Simulation summary

Task: estimate the SCAN result for L12 Pd3Ti.
Answer: N(E) within ~0.2 eV of EF 0.410 states/eV per atom and Fermi velocity averaged over the Fermi surface 2.501 10⁵ m/s